Simulation summary

HSE06 gives S_N (6-fold site) in Ba2VN3 in Cmcm (1-in-18 replacement) (remark: doubtful: it includes the strain energy of another functional's geometry) an energy of substitution of 0.50 eV.
SOGGA gives B_Te in PdTe2 in P-3m1 (1-in-18 replacement) (remark: doubtful: it includes the strain energy of another functional's geometry) an energy of substitution of 3.08 eV.
MS1 predicts that Sb_Ge in La2Ni4GeP3 in P-4m2 (1-in-4 replacement) has an energy of substitution of 0.87 eV.
PBEsol gives Cd_Sb (9-fold site) in BaPd6Sb4 in P-6m2 (1-in-12 replacement) an energy of substitution of 0.65 eV.
rev-vdW-DF2 predicts that Hg substituting for Zn (site 2 of 2) in CdZn2Te3 in C2221 (1 in 8) (remark: doubtful: it includes the strain energy of another functional's geometry) has an energy of substitution of 0.71 eV.
r²SCAN predicts that Te_As in AgIn2AsS2 in I-4m2 (1-in-5 replacement) has an energy of substitution of 0.70 eV.
vdW-DF3-opt1 predicts that Se substituting for Sn in ilmenite-type ZnSnO3 in R-3 (1 in 8) (remark: doubtful: it includes the strain energy of another functional's geometry) has an energy of substitution of 3.97 eV.
HSE06 predicts that Sn_As (site 1 of 3) in Pb2As3O6Br in P2_1/m (1-in-12 replacement) has an energy of substitution of 0.85 eV.
r²SCAN predicts that Br substituting for Cl in Na3InCl6 in R-3 (1 in 18) has an energy of substitution of 0.39 eV.
optB86b-vdW predicts that Au_Pd in PdCu4 in C2/m (1-in-6 replacement) (remark: doubtful: it includes the strain energy of another functional's geometry) has an energy of substitution of 0.24 eV.
PBEsol predicts that Mn_Ni in MgScNi4 in F-43m (1-in-16 replacement) has an energy of substitution of 0.63 eV.
r²SCAN predicts that Li substituting for Pb (site 1 of 2) in Pb3O4 in Pbam (1 in 12) (remark: doubtful) has an energy of substitution of 2.63 eV.
LAK gives Si_B in AgBO2 in C2/m (1-in-8 replacement) (remark: doubtful: it includes the strain energy of another functional's geometry) an energy of substitution of 0.93 eV.
r²SCAN gives Pb_Ta in anti-CdI2-type Ta2C (1-in-18 replacement) an energy of substitution of 5.08 eV.
r²SCAN predicts that Ga_Zn in HfPd9Zn2 in P4/mmm (1-in-4 replacement) has an energy of substitution of -0.63 eV.
PBEsol predicts that As_P in Ag2CuPS4 in I-4 (1-in-4 replacement) has an energy of substitution of 0.84 eV.
r²SCAN+D3(BJ)-ATM gives Zn_Zr in Ruddlesden-Popper Ba2ZrO4 in I4/mmm (1-in-5 replacement) an energy of substitution of 10.06 eV.
r²SCAN gives Zr_La in La2Zn4Ga3Sn in C222 (1-in-6 replacement) an energy of substitution of 2.35 eV.
PBEsol gives La_Ba (6-fold site) in Ba3Cr2O8 in R-3m (1-in-6 replacement) an energy of substitution of -0.85 eV.
AM05 predicts that Hg_In (site 1 of 2) in In2AlP3 in C222_1 (1-in-8 replacement) (remark: doubtful: it includes the strain energy of another functional's geometry) has an energy of substitution of 1.44 eV.
PET-OMat-S (machine-learned potential) gives Ta_Pb in rock-salt PbSe (1-in-16 replacement) an energy of substitution of 1.96 eV.
PET-OMat-S (machine-learned potential) gives Zr_Y in YScB4 in P6/mmm (1-in-9 replacement) an energy of substitution of -1.15 eV.
LDA gives Sn_Zn (site 4 of 7) in ordered Mg0.125Zn0.875O in R3m (1-in-21 replacement) (remark: doubtful: it includes the strain energy of another functional's geometry) an energy of substitution of 1.48 eV.
SG4 gives Ti_Ta (site 2 of 3) in Ta3Nb2VC6 in P3m1 (1-in-12 replacement) (remark: doubtful: it includes the strain energy of another functional's geometry) an energy of substitution of -0.80 eV.
r²SCAN gives Cd substituting for Zn in a sheet of ZnMoO4 (1 in 6) an energy of substitution of 0.68 eV.
PBEsol predicts that Cu substituting for Pd (site 1 of 3) in La2Pd4Ga3Al in C222 (1 in 12) has an energy of substitution of 0.96 eV.
r²SCAN+D3(BJ) gives Ge_Sn (site 1 of 3) in ordered SnS1.6Se0.4 in P-3m1 (1-in-15 replacement) an energy of substitution of 1.01 eV.
WC gives Au_Mg (4-fold site) in MgV2O4 in R3m (1-in-4 replacement) (remark: doubtful: it includes the strain energy of another functional's geometry) an energy of substitution of 5.82 eV.
r²SCAN+SOC gives Li substituting for Ga in Sc6InGa in P4/mmm (1 in 4) an energy of substitution of 2.25 eV.
r²SCAN+D3(BJ)-ATM predicts that Cd_In in a sheet of InGeS3 (1-in-8 replacement) has an energy of substitution of 1.37 eV.
r²SCAN+D4 predicts that Se_Te in ZnSb2Te in R3m (1-in-7 replacement) has an energy of substitution of -0.46 eV.
PBEsol gives Mo_Ru in Sc3Ru2Co in C2/m (1-in-8 replacement) an energy of substitution of 2.05 eV.